Simulation summary

Within PBEsol+SOC, an AmCl3(10-10) slab in No. 176 (12.7 Å thick) (remark: doubtful) is found to have a computed energy band gap of 0.00 eV.
a double perovskite Sr2CoWO6(100) slab in No. 87 (11.0 Å thick) was studied in HISS (remark: not the ground state), where its computed energy band gap equals 3.09 eV.
A sheet of Cu2Sb2S5 in No. 12 (1 layer thick) was studied in optB88-vdW, where its computed energy band gap equals 0.00 eV.
Within HSE06, Co2Pd2Ni5 in No. 12 (remark: doubtful: it relaxed to a cell whose proportions differ from the given one's by over 8%) is found to have a computed energy band gap of 0.00 eV.
a Mg3IrAu2(101) slab in No. 123 (15.0 Å thick) was studied in HSE06, where its computed energy band gap equals 0.00 eV.
Within r2SCAN, Ba2CuO4 in Fmmm is found to have a computed energy band gap of 0.00 eV.
A (100) film of Y5P4S (thickness ≈ 9 Å, indexed as {310} in the underlying cubic cell) was studied in HSE06, where its computed energy band gap equals 0.00 eV.
Within rVV10, a sheet of BaSe2O5 in No. 15 (1 layer thick) is found to have a computed energy band gap of 3.06 eV.